## Be2 Se3 Te2 Zn3 in R3m
PBEsol results
formation energy from the elements: -0.5 eV per atom

## Ga1 Ni1 Pd1 Zr1 in F-43m, with the lattice vectors of ZrPdNiSn
PBEsol results
net spin moment: 0.0 μB per atom

## Ga2AlNAs2 in Cm
r2SCAN results
⟨d⟩ from the N site to its 4 NNs: 2.029 Å

## YTiZr in P3m1, on the lattice of YScZr
HSE06 results
density of states within about 0.2 eV of the Fermi energy: 1.350 states/eV per atom
mean Fermi speed: 2.300 10⁵ m/s

## Ag1 B2 Cu1 S4 in I-4, biaxially strained by +1.2% in the (100) plane
PET-OMat-S+D3(BJ) (machine-learned potential) results
cell volume per atom: 15 Å³ per atom

## Ge3 Si2 Sn3 in P3m1
MACE-MPA-0 (machine-learned potential) results
bulk modulus B: 58 GPa

## Ag2 Mg1 Sn1 Te4 in I-4, uniaxial strain ∥ [100]: +2.4%
HSE06 results
cell volume per atom: 34 Å³ per atom

## I6 Mn1 Zn2 in P-31m
HISS results
largest on-site spin moment: 4.718 μ_B

## Al1 Ta1 Zr4 in Amm2
HSE06 results
calculated electronic band gap: 0.0 eV

## S4 Se4 Sn2 Ti1 Zr1 in C2/m
rVV10 results
formation energy from the elements: -0.8 eV per atom

## Ni1 Sn1 in P63/mmc, uniaxial strain ∥ [0001]: +1.5%
r2SCAN results
a-axis length: 3.927 Å
c-axis lattice parameter: 5.119 Å
mass per unit volume: 8.619 g/cm3
mean NN distance: 2.581 Å
smallest first-neighbour distance of tin: 2.603 Å
maximum first-shell Sn–neighbour separation r_max: 2.603 Å
lab value: unstrained Ni1 Sn1 (NiAs type, P63/mmc): a = 4.08, c = 5.17 Å

## Mo1 V5 in P-3m1, (0001)-plane biaxial strain: +2.4%, cell clamped out of plane
r²SCAN+D3(BJ)-ATM results
density of states within about 0.2 eV of the Fermi energy: 1.431 states/eV per atom
energy difference ΔE with respect to the unstrained lattice: 20.52 meV per atom
average in-plane stress (σ_xx + σ_yy)/2 (tensile > 0): 9.455 GPa